Computed values

HSE06, without spin-orbit coupling predicts that Na₂Si₂S₅ (No. 63) (wavelength: 355, thickness: 2000, diameter: 80, bias: 5, gap: HSE06, bands: semilocal, hole mobility: 0.8) (remark: with an input set by hand) has a computed bandgap of the photodiode absorber of 4.50 eV.
HSE06, with r2SCAN's spin-orbit correction gives BiSbTe₂S (No. 160) a computed bandgap of the photodiode absorber of 0.31 eV.
HSE06, with r2SCAN's spin-orbit correction gives CuYBaTe₃ (No. 63) a computed bandgap of the photodiode absorber of 0.97 eV.
HSE06, with r2SCAN's spin-orbit correction gives CaGe₃Se₄ (No. 6) a computed bandgap of the photodiode absorber of 0.89 eV.
HSE06, with r2SCAN's spin-orbit correction gives SrGeO₃ (No. 2) a computed bandgap of the photodiode absorber of 5.36 eV.
HSE06, with r2SCAN's spin-orbit correction gives CdMg₂O₃ (No. 71) (wavelength: 193, thickness: 1200, diameter: 40, bias: 3, gap: HSE06, bands: semilocal) a computed bandgap of the photodiode absorber of 3.28 eV.
HSE06, with r2SCAN's spin-orbit correction gives Ba2SrMoO6 (P21/c) a computed bandgap of the photodiode absorber of 3.61 eV.
HSE06, with r2SCAN's spin-orbit correction gives TeS₂ (No. 166) a computed bandgap of the photodiode absorber of 0.69 eV.
HSE06, with r2SCAN's spin-orbit correction and a shift set by hand gives ordered Ge₀.₁₂₅Si₀.₈₇₅ (No. 215) (wavelength: 580, thickness: 600, diameter: 10, bias: 0.5, gap: HSE06, bands: semilocal, shift: 0.19) (remark: with an input set by hand) a computed bandgap of the photodiode absorber of 1.12 eV.
HSE06, with r2SCAN's spin-orbit correction predicts that GaGeO₃ (No. 162) has a computed bandgap of the photodiode absorber of 3.93 eV.
HSE06, with r2SCAN's spin-orbit correction gives cubic perovskite ZrBaO₃ a computed bandgap of the photodiode absorber of 4.66 eV.
HSE06, with r2SCAN's spin-orbit correction gives KSbP₂Se₆ (No. 4) (wavelength: 355, thickness: 2000, diameter: 80, bias: 5, gap: HSE06, bands: semilocal) a computed bandgap of the photodiode absorber of 2.36 eV.